First-principles data

We ran G0W0@ωB97X-D3(BJ)//ωB97X-D3(BJ) on gaseous Ti(NMe2)3(OSiH3) (name: tris(dimethylamido)(siloxo)titanium) (remark: not checked against measurements) and found that its binding energy of occupied level 13 (counted from the highest, with levels of like energy grouped) is 17.4 eV, its binding energy of occupied level 14 (counted from the highest, with levels of like energy grouped) is 19.7 eV, its binding energy of occupied level 15 (counted from the highest, with levels of like energy grouped) is 22.7 eV, its binding energy of occupied level 16 (counted from the highest, with levels of like energy grouped) is 27.0 eV and its binding energy of occupied level 17 (counted from the highest, with levels of like energy grouped) is 28.7 eV. When a surface O atom (bonded to H and 2 La, and to Al of the adsorbate; donating an H bond to O; 0.2 Å above the adsorbate-free surface's top heavy atom) beside the adsorbed product of the step O-AlEt2* + H2O → O-AlEt(OH)* + C2H6 (earlier: AlEt3 monomer binds at O-H and loses Et as C2H6) on hydroxylated hexagonal La2O3(0001), with 10.0 OH per nm² (coverage 0.83 per nm²) is calculated with HSE06 ΔSCF on r2SCAN+rVV10 geometries (remark: its lab check passed, but had no case like this; one of several forms of this termination; the surface is metastable, as it has a lower form; the product may have lower forms; a little less sure, as it converged slowly), the core-level O 1s binding energy (from the vacuum level of the adsorbate-free surface, calibrated to one measured line) is 535.26 eV. We ran r2SCAN+rVV10//rev-vdW-DF2 on the surface reaction Co(CO)3(NO)(a) → Co(CO)2(NO)(a) + CO(a) on Si-terminated CoSi2(111) with I preadsorbed at 5.4 atoms nm⁻² (periodic surface cell of 1.12 square nanometres) (remark: the same calculation in rev-vdW-DF2 missed its lab check on clean surfaces' barriers; DFT didn't follow the whole path) and found that its activation barrier from the adsorbed reactant is 0.65 eV and its energy of the transition state relative to the gas-phase reactant is 0.22 eV. When Be-Ge co-doped wurtzite GaN with 16.7% Be and 16.7% Ge on the cation sites (zero pressure, one Ga32Be8Ge8N48 SQS) is calculated with HSE06 (remark: not checked against measurements), the longitudinal sound speed along c at open circuit is 8.37 km/s. When the reaction CH3OH* + F* → CH3O* + HF* on Ru(0001) precovered with 11.8 F per nm² (periodic surface cell of 1.02 square nanometres) is calculated with optB88-vdW//rev-vdW-DF2 (remark: not checked against measurements; an adsorbed state may be short-lived), the reaction energy (each species adsorbed separately) is -0.20 eV. We ran CCSD(T)//ωB97X-D3(BJ) on the gas-phase dissociative ionization e⁻ + AlMe2(dmp) → AlMe2⁺ + dmp + 2 e⁻ (dmp: 3-dimethylaminopropyl) (remark: not checked against measurements) and found that its thermochemical threshold energy at 0 K is 10.64 eV. We ran r2SCAN+rVV10 on the etch step (*Ge)(*GeH)2Ge• + XeF2(g) → (*Ge)(*GeH)2GeF + XeF(g) (the dangling bond taking F from XeF2) on H-Ge(110) surface with each top Ge atom singly terminated (lateral cell size: 1.36 nm²) (remark: its k-points omit Γ, so the gap may be too wide) and found that its calculated gap of the thin slab with its surface states (before the step) is 0.81 eV. When Cu on Ta's site in ferroelectric LiTaO3 in R3c is calculated with HSE06 (remark: a further charge may be stable; this method missed its lab check), the lowest stable charge is -4 e. When a bilayer of PtSSe (S-Pt-Se from the bottom) on ZrS2 in AbC BaC stacking (stacking written from the bottom layer up, anion sites capitalized, lattice mismatch fully accommodated by strain) is calculated with HSE06-D3(BJ) on r2SCAN+rVV10 geometries (remark: not checked against measurements; sensitive to the layer spacing, which this method didn't relax), the energy relative to AbC AcB stacking is 6.51 meV per unit cell. When a primary S recoil in WS2 (2H stacking, CN = 3 (W), N = 150 atoms, T = 0 K, lattice from r2SCAN+rVV10, recoil tilted ~3° from [10-10], 65° from the vector to a bonded atom, impact parameter b = 1.4 Å for the W 3.7 Å downrange) is calculated with r2SCAN molecular dynamics (remark: not checked against measurements; may be off, as a trajectory didn't conserve energy well; from the kinematics of one head-on collision with a free atom), the minimum Xe ion energy to give the threshold recoil (for any lasting damage) is 37.6 eV and the minimum electron energy to give the threshold recoil (for any lasting damage) is 273 keV. We ran HSE06 on r2SCAN+rVV10 geometries on Zn0.67Mg0.33O:Al with compensating cation vacancies, layered hexagonal with the layers fixed flat, cation-site fractions 4.17% Al and 2.08% vacant (zero pressure, one Zn29Mg16Al2O48 SQS) (remark: not checked against measurements) and found that its highest filled level relative to the wurtzite phase's (aligned at the anions) is -0.22 eV and its lowest empty level relative to the wurtzite phase's (aligned at the anions) is 0.11 eV. When an O atom (bonded to 3 Ga; to 4 Ga without the defect; 3.03 Å from the defect) at an O vacancy holding one H (charge -1; as H on metal; the missing O was bonded to 3 Ga; nearest metals Ga at 1.9 Å, Ga at 2.0 Å, Ga at 2.5 Å, Ga at 2.9 Å and Zn at 3.0 Å) in a-GaZnO (Ga:Zn = 5:1) is calculated with HSE06 on r2SCAN geometries (remark: such values missed their lab check; a learned potential made the glass; metals trap two of the electrons; includes a lasting rearrangement of the glass), the quadrupole coupling C_Q of ¹⁷O is 6.30 MHz. We ran HSE06 on a N-for-O substitution paired with a N-for-O substitution in zircon-type HfSiO4 (charge -1, spin 1/2, about C1 symmetry, nucleus: Hf with 7 O at 2.11 to 2.29 Å and 1 N at 2.14 Å, 2.14 Å from the atom with the most spin) (remark: this charge is never the stable one; the isotropic part lacks core polarization) and found that its isotropic ¹⁷⁷Hf hyperfine coupling a is -21.5 MHz and its axial ¹⁷⁷Hf hyperfine coupling b (A∥ = a + 2b) is 1.09 MHz. When the etch step F2(g) → F (on a further Ge) + F (on its neighbour Ge and a further Ge), with the surface's Ge-Ge parted (the first reaction of F2 near the Si-Ge back bond of (*Ge)2SiF2; once the site has reacted with 1 F2) on 2×1-reconstructed Si0.5Ge0.5(100) surface, one F per dimer atom (near the site: one Ge atom starts bonded to Si at 2.37, Ge at 2.43, Ge at 2.44, Ge at 2.44 Å, 1.22 nm² cell) is calculated with r2SCAN+rVV10 (remark: one random arrangement of the alloy), the F-F distance at the transition state (a bond that the reaction breaks) is 1.42 Å and the lower bound on the transition state's imaginary frequency is 80 cm-1. When the reaction W((CH3)3CN)2(N(CH3)2)2(g) + 3 H2(g) → W(s) + 4 HCN(g) + 8 CH4(g) is calculated with RPBE//rev-vdW-DF2 (remark: this method missed its lab check, putting depositions too far uphill), the electronic reaction energy is 0.20 eV, the reaction free energy with each gas at 1 bar (200 °C) is -6.04 eV, the reaction free energy with each gas at 1 bar (300 °C) is -7.26 eV and the reaction free energy with each gas at 1 bar (400 °C) is -8.46 eV. We ran LAK ΔSCF on r2SCAN geometries on an O atom (neighbours Ga at 1.80 Å (which has 4 O), In at 2.13 Å (5 O), In at 2.20 Å (5 O); 2.74 Å from the defect) at an O vacancy (charge 0; the missing O was bonded to 2 In and 2 Ga; nearest metals Ga at 1.8 Å, In at 1.9 Å, Ga at 2.4 Å, In at 2.6 Å and Ga at 3.4 Å) in low-density amorphous structure of InGaZnO4 at 5.53 grams per cubic centimetre (remark: not checked against measurements; a learned potential made the glass) and found that its core-level O 1s binding-energy shift (relative to its element's mean in the defect-free film) is 0.33 eV. When a Zn atom (bonded to 4 O at 1.95 to 2.09 Å) in a-InZnO (In:Zn = 1:2) (defect-free, melt-quenched sample 3) is calculated with HSE06 on r2SCAN geometries (remark: such values missed their lab check; a learned potential made the glass), the quadrupole coupling C_Q of ⁶⁷Zn is 22.4 MHz. We ran r²SCAN on an added Ru atom in ZrB2 in P6/mmm, hexagonal (on a B site, having kicked out the B atom) and found that its magnetic moment of Ru is 0 μB, its relaxation volume is 28.3 Å³, its shortest Ru-B distance is 2.03 Å and its shortest Ru-Zr distance is 2.63 Å. We ran r2SCAN+rVV10 on the reaction La* + Cl* + NH3(g) → La(NH2)* + HCl(g) at a top La atom (originally bonded to 8 Cl) on LaCl3 (10-10) surface (in-plane supercell area: 1.96 nm2) (remark: not checked against measurements) and found that its reaction energy of the ligand's uptake is 1.25 eV. When near-interface V_O in an Al2O3/SiO2/Si(001) heterostructure (bottom Si(001)/a-SiO2 interface #4, 2.6 Å into the a-SiO2, site bonded to 2 Si) is calculated with HSE06 (remark: one site in one model; a metastable level; the defect moves or rebonds away from this site; this method missed its lab check), the transition level above valence band of Si (+2/+1) is 0.42 eV, the transition level below conduction band of Si (+2/+1) is 0.70 eV, the transition level above valence band of amorphous Al2O3 (+2/+1) is 3.59 eV, the transition level below conduction band of amorphous Al2O3 (+2/+1) is 1.84 eV, the transition level above valence band of amorphous SiO2 (+2/+1) is 4.08 eV and the transition level below conduction band of amorphous SiO2 (+2/+1) is 3.40 eV. When H-terminated 4H-SiC(000-1) (one H per top C atom) after adsorption of 2.0 HCl per nm² (in-plane supercell area: 0.98 nm2) is calculated with r2SCAN+rVV10 (remark: a rebuilt layer, which a real surface needn't reach; on the hexagonally stacked one of this polytype's two terraces; this method missed its lab check on level shifts), the shift of the vacuum level from the unmodified surface (against the potential deep in the slab) is 1.31 eV. When a substitutional Be dopant paired with a substitutional Ge dopant in C in Fd-3m, cubic (charge -1, spin 1/2, about C3v symmetry, nucleus: C with 3 C at 1.51 to 1.53 Å and 1 Be at 1.61 Å, 2.52 Å from the atom with the most spin, mean of 3 alike) is calculated with HSE06, the isotropic ¹³C hyperfine coupling a is 21.4 MHz, the axial ¹³C hyperfine coupling b (A∥ = a + 2b) is 8.10 MHz, the net spin on the atom (in its Voronoi cell) is 0.065 electrons, the net s spin on the atom (in its PAW sphere) is 0.004 electrons and the net p spin on the atom (in its PAW sphere) is 0.039 electrons. We ran PBEsol on the band of the Hf-O stretch of O bonded to Hf and Zn (mixed with the Zn-O stretch of O bonded to Hf and Zn; Si-O stretch of OH bonded to Si; one mode per cell) at the reacting site after the step Zn-O-H* + HfCl4 → Zn-O-HfCl3* + HCl (earlier: ZnMe2 binds at O-H and loses Me as CH4, then H2O replaces the grafted group's Me with OH, releasing CH4) on hydroxylated α-cristobalite SiO2(101) (single silanols, 4.9 OH/nm²) (slab model with a cell area of 1.6 nm²) (remark: such values missed their lab check in r2SCAN+rVV10; the product may have lower forms) and found that its harmonic wavenumber is 918 cm-1. We ran PBE0-D3(BJ)/SMD//B3LYP-D4 on the aqueous cleavage of the Si-C bond of Si(OH)F2-CH2SiH3 (a cluster model of SiC or SiCO) by two HF (3 further explicit waters, etchant at 1 mol/L, its parts already together, associative path) (remark: this method missed its lab check) and found that its Gibbs energy of the product complex relative to the separated reactants (25 °C) is -76.6 kJ/mol.